Task: estimate the r²SCAN result for the (001) Fe3Si4 surface (#12) (8.9 Å thin film).
Answer: net spin moment 0.71 μ_B/atom